DFT results

We ran DFT-PBEsol on Ru (space group No. 194) (stretched equally in all directions within (10-10), thickness unconstrained) (remark: past the first instability in r2SCAN) and found that its mean in-plane true stress (at 15% biaxial strain) is 44.7 GPa and its mean in-plane true stress (at 16% biaxial strain) is 42.6 GPa.
We ran DFT-r2SCAN on Al (space group Fm-3m) (in biaxial tension in (111), equal strains in the plane, free along its normal) and found that its mean in-plane true stress (at 0.8% biaxial strain) is 1.29 GPa, its mean in-plane true stress (at 2% biaxial strain) is 2.94 GPa, its mean in-plane true stress (at 4% biaxial strain) is 5.09 GPa, its mean in-plane true stress (at 6% biaxial strain) is 6.71 GPa, its mean in-plane true stress (at 8% biaxial strain) is 7.72 GPa and its mean in-plane true stress (at 10% biaxial strain) is 8.29 GPa.
When SiO2 (space group No. 152) (α-quartz phase, (0001) biaxial tension with equal in-plane strains, zero out-of-plane normal stress) is calculated with RPBE, the mean in-plane true stress (at 20% biaxial strain) is 27.2 GPa, the mean in-plane true stress (at 22% biaxial strain) is 30.2 GPa, the mean in-plane true stress (at 24% biaxial strain) is 33.2 GPa, the mean in-plane true stress (at 26% biaxial strain) is 36.3 GPa, the mean in-plane true stress (at 28% biaxial strain) is 39.3 GPa and the mean in-plane true stress (at 30% biaxial strain) is 42.1 GPa.
When CoSi2 (space group No. 225) (fluorite structure, equibiaxial tensile strain in the (100) plane, relaxed along the plane normal) is calculated with DFT-r2SCAN (remark: past the first instability in r2SCAN), the mean in-plane true stress (at 26% biaxial strain) is 32.4 GPa, the mean in-plane true stress (at 28% biaxial strain) is 32.0 GPa and the mean in-plane true stress (at 30% biaxial strain) is 31.4 GPa.
We ran DFT-PBEsol on LiTaO3 (space group No. 161) (structure type LiNbO3, equal biaxial tensile strain parallel to (10-10), stress-free along the normal) (remark: past the first instability in r2SCAN) and found that its mean in-plane true stress (at 6% biaxial strain) is 12.2 GPa, its mean in-plane true stress (at 8% biaxial strain) is 12.9 GPa, its mean in-plane true stress (at 9% biaxial strain) is 12.8 GPa and its mean in-plane true stress (at 10% biaxial strain) is 11.9 GPa.
We ran DFT-PBEsol on Rh (space group No. 225) (stretched equally in all directions within (111), thickness unconstrained) and found that its mean in-plane true stress (at 0.8% biaxial strain) is 4.98 GPa, its mean in-plane true stress (at 2% biaxial strain) is 11.5 GPa, its mean in-plane true stress (at 4% biaxial strain) is 20.3 GPa, its mean in-plane true stress (at 6% biaxial strain) is 26.8 GPa and its mean in-plane true stress (at 8% biaxial strain) is 31.3 GPa.
When MoSi2 (space group No. 139) (C11b structure, equibiaxial tension in the (001) plane, out-of-plane stress relaxed) is calculated with DFT-PBEsol, the mean in-plane true stress (at 0.8% biaxial strain) is 3.89 GPa, the mean in-plane true stress (at 2% biaxial strain) is 9.26 GPa, the mean in-plane true stress (at 4% biaxial strain) is 17.0 GPa, the mean in-plane true stress (at 6% biaxial strain) is 23.2 GPa, the mean in-plane true stress (at 8% biaxial strain) is 28.1 GPa and the mean in-plane true stress (at 10% biaxial strain) is 31.7 GPa.
When Ge (space group No. 227) (stretched equally in all directions within (110), thickness unconstrained) is calculated with DFT-r2SCAN, the mean in-plane true stress (at 0.8% biaxial strain) is 1.31 GPa, the mean in-plane true stress (at 2% biaxial strain) is 3.16 GPa, the mean in-plane true stress (at 4% biaxial strain) is 5.74 GPa, the mean in-plane true stress (at 6% biaxial strain) is 7.86 GPa, the mean in-plane true stress (at 8% biaxial strain) is 9.52 GPa and the mean in-plane true stress (at 10% biaxial strain) is 10.7 GPa.